First-principles data

[r2SCAN] Ti2N in #136, migration of the Ru interstitial: transition-state ruthenium magnetic moment = 0.0 Bohr magnetons, relaxation volume ΔV_rel at the transition state = 13.8 Å3, closest Ru-Ti contact in the saddle-point configuration = 2.12 Å, closest Ru-N contact in the saddle-point configuration = 2.62 Å
[r²SCAN+rVV10] polar o-phase (Pca21) ZrO2 (001) film with 6 layers of metal ions and vacuum on both sides, polar c axis, 27 Å² surface cell with 1 H2O adsorbed per face and 1 H⁺ moved from the P+ face to the P− face (remark: the same calculation in HSE06 missed its lab check; sensitive to the arrangement of H; the k-mesh can miss a band edge): bulk-based ionization potential (IP) of the positive polar face = 6.79 eV, bulk-referenced ionization potential of the negatively polarized surface = 5.82 eV
[rev-vdW-DF2] hydrogen-covered 2×1 germanium (001) surface, band of the symmetric Ge-H stretch of GeH2 bonded to two Ge (2 modes per cell) at the reacting site before the step H* + H* → H2(g) (with both atoms from the first of two neighbouring top atoms that aren't dimerised (GeH-H and GeH-H); each site atom also has an outer H), lateral cell size 2.6 nm² (remark: not checked against measurements): out-of-plane IR intensity per cell = 27 km/mol
[DD-r²SCAN] wurtzite GaN in P63mc, Sc on Ga's site next to a vacancy of N, net spin 0 μB at charge +3 and 1 μB at charge +2, in a metastable form at charge +2 (remark: the pair isn't bound at some charges; such values missed their lab check): vertical emission energy for radiative capture of an electron by the defect in charge state +3 = 1.97 eV, Franck-Condon photoionization energy for hole release from charge +3 = 1.72 eV
[PBE0-D3(BJ)] gaseous Mo(CO)5: total dipole moment = 2.69 D, HOMO energy, E_HOMO = -7.00 eV, theoretical HOMO–LUMO gap = 3.77 eV, vibrational zero-point energy = 109.0 kJ/mol, absolute entropy at 298 K (standard state) = 441 J/(mol K), harmonic frequency of the strongest IR band = 2081 cm⁻¹
[optB86b-vdW on r²SCAN geometries] NiSi in #62, magnesium impurity atoms dissolved, rich conditions defined by equilibrium with the elemental solids or by vacancy formation energies falling to zero, other intermetallic or compound phases disregarded (remark: not checked against measurements): equilibrium Ea for interstitial diffusion from the ground-state site, Ni-rich = 4.91 eV, equilibrium Ea for interstitial diffusion from the ground-state site, Si-rich = 3.93 eV
[rev-vdW-DF2//r²SCAN+rVV10] otherwise H-covered Ge(001)-2×1, reaction SiH2Cl2(g) → SiH2Cl* + Cl* (dissociative adsorption; SiH2Cl goes to the Ge atom and Cl to the Sn atom) at the two atoms of one dimer (bare Ge and bare Sn), 2.56 nm² cell (remark: r2SCAN+rVV10 missed its lab check on barriers; a barrierless path may exist): activation energy from the adsorbed state = 0.70 eV, transition state energy with respect to the isolated reactants = 0.31 eV, activation energy for the back reaction = 1.39 eV, Ea,overall (largest energy increase from any state to a later one) = 0.70 eV
[HISS] silicon vacancy (V_Si) in the vicinity of the Si(110)-SiO2 interface, Si side of interface 1, 4.7 Å in, site bound to 4 Si (remark: one site in one model; the same calculation in HSE06 missed its lab check): U_eff = E(q+1) + E(q−1) − 2E(q) at q = -1 = 0.46 eV